Calculated properties

Task: estimate the PBEsol on rescaled r2SCAN geometries result for F trapped at a vacancy of C in TaC (Fm-3m) (F next to 6 Ta and 12 C, including the vacancy's formation, F taken from F2 gas, removed C referred to the pure element) (remark: not checked against measurements).
Answer: E_sol (no ZPE) -1.36 eV and solution energy including r2SCAN zero-point energy -1.36 eV

Q: What does HSE06 give for interstitial O in a stack of monoclinic HfO2(001) between TiN(111) electrodes (7.2 Å from the electrode's outer plane at interface 1, in the monoclinic HfO2, 6.3×10¹³ per cm²) (remark: one site in one model; the defect moves or rebonds away from this site; includes a wider rearrangement of the stack; far spins add noise; only one void was searched; not checked against measurements)?
A: The defect formation energy at the electrode Fermi level, referenced to O2 molecules is -4.74 eV.

Q: What does r2SCAN ΔSCF on r2SCAN+rVV10 geometries give for a C atom (bonded to 3 H and Si; one of 2 alike) of intact adsorbed SiMe2(NMe2)2 on (110) surface of molybdenum with a 2×1 superstructure of oxygen in threefold hollows at half-monolayer coverage (adsorbate coverage of 0.89 per nm²) (remark: not checked against measurements; the hole is probably overscreened in this small cell)?
A: The C 1s core-level shift relative to C bonded to 3 H and Si in gas-phase SiMe2(NMe2)2 after adding the work function of the adsorbate-free surface is -0.51 eV and the final-state (screening) part of the C 1s shift (relative to C bonded to 3 H and Si in gaseous SiMe2(NMe2)2, after adding the adsorbate-free surface's work function) is -1.55 eV.

Q: What does r2SCAN give for polar orthorhombic (Pca21) HfO2 with Ba on 3.12% of the cation sites and compensating vacancies on 1.56% of the O sites ((001) film at +2% biaxial strain, one quasi-random Hf31BaO63 cell, uniform polarization reversal through the tetragonal structure) (remark: not checked against measurements; the tetragonal structure is no minimum here, so the path may pass by others)?
A: The energy barrier to polarisation reversal, ΔE_b is 54.2 meV per formula unit, the energy of the polarization-reversed state with respect to the starting state, for a fixed dopant arrangement is 38.8 meV per formula unit and the P_sp (half the switching charge along c) is 37.9 μC/cm².